| Formula | System | Functional | Remark | Result |
|---|---|---|---|---|
| gas-phase protolysis Nb((CH3)3CN)(N(CH3)2)3 + CH3OH → Nb((CH3)3CN)(N(CH3)2)2(CH3O) + HN(CH3)2 | - | PW6B95-D3(BJ)//ωB97X-D3(BJ) | the same calculation in ωB97M-V missed its lab check on activation energies | enthalpy of activation at 298 K (singlet pathway, from separated reactants) -19.2 kJ/mol |
| homogeneous gas-phase protolytic reaction between TaBr4Cl and HCl producing TaBr3Cl2 and HBr | - | r2SCAN-D4//ωB97X-D3(BJ) | the same calculation in ωB97M-V missed its lab check on activation energies | enthalpy of activation at 298 K (singlet pathway, from separated reactants) 2.2 kJ/mol |
| gas-phase abstraction reaction of Br atoms with B(CH3)3 to give B(CH2)(CH3)2 and HBr | - | PBE0-D3(BJ)//ωB97X-D3(BJ) | the same calculation in ωB97M-V missed its lab check on activation energies; the saddle lies below the separated products | enthalpic barrier at 298 K from infinitely separated reactants along the doublet reaction path 12.8 kJ/mol |
| the gas-phase protolysis GeCl4 + CH3C(O)OH → GeCl3OC(CH3)(O) + HCl | - | PW6B95-D3(BJ)//ωB97X-D3(BJ) | the same calculation in ωB97M-V missed its lab check on activation energies | enthalpy of activation at 298 K (singlet pathway, from separated reactants) 62.5 kJ/mol |
| gas-phase protolysis TiCp(OH)Cl2 + H2O → TiCp(OH)2Cl + HCl | - | ωB97M-V//ωB97X-D3(BJ) | this method missed its lab check on activation energies; the saddle lies below the separated products | enthalpy of activation at 298 K (singlet pathway, from separated reactants) 26.8 kJ/mol |
| homogeneous gas reaction in which WOF4 and SiCl(CH3)3 swap ligands to yield WOClF3 and SiF(CH3)3 | - | ωB97M-V//ωB97X-D3(BJ) | not checked against measurements | enthalpy of activation at 298 K (singlet pathway, from separated reactants) 51.8 kJ/mol |
| homogeneous gas reaction WF6 + SiHCl → W(SiHClF)F5 (bond insertion) | - | PBE0-D3(BJ)//ωB97X-D3(BJ) | the same calculation in ωB97M-V missed its lab check on activation energies | enthalpy of activation at 298 K (singlet pathway, from separated reactants) 18.0 kJ/mol |
| homogeneous gas-phase protolytic reaction between WCl6 and CH3SH producing W(CH3S)Cl5 and HCl | - | PBE0-D3(BJ)//ωB97X-D3(BJ) (ωB97X-V for some structures) | the same calculation in ωB97M-V missed its lab check on activation energies | enthalpy of activation at 298 K (singlet pathway, from separated reactants) 72.0 kJ/mol |
| gas-phase silylation Mo(CH2CHCH2)Cp(CO)2 + SiH2Cl2 → Mo(SiHCl2)Cp(CO)2 + CH3CHCH2 | - | ωB97M-V//ωB97X-D3(BJ) | not checked against measurements; part of the path wasn't followed, so the barrier may be higher | enthalpy of activation at 298 K (singlet pathway, from separated reactants) 92.3 kJ/mol |
| the gas-phase reaction MoO2(acac)2 + SiH(NH2)3 → MoH(O)(OSi(NH2)3)(acac)2 | second reactant: a molecular model of a hydride on nitride; surface modeled: silicon nitride; acac: acetylacetonate | ωB97M-V//ωB97X-D3(BJ) | not checked against measurements | enthalpy of activation at 298 K (singlet pathway, from separated reactants) 82.0 kJ/mol |
| the gas-phase ligand exchange SiH(OCH3)3 + AlH3 → SiH2(OCH3)2 + AlH2(CH3O) | - | ωB97M-V//ωB97X-D3(BJ) | not checked against measurements; the saddle lies below the separated products | enthalpy of activation at 298 K (singlet pathway, from separated reactants) -40.2 kJ/mol |
| homogeneous gas-phase protolytic reaction between WBr3F2 and HF producing WBr2F3 and HBr | - | CCSD(T)//ωB97X-D3(BJ) | the same calculation in ωB97M-V missed its lab check on activation energies; the saddle lies below the separated products; strong spin-orbit coupling is left out; its basis overbinds saddles with such heavy atoms, so the barrier is probably too low | enthalpic barrier at 298 K from infinitely separated reactants along the doublet reaction path -14.0 kJ/mol |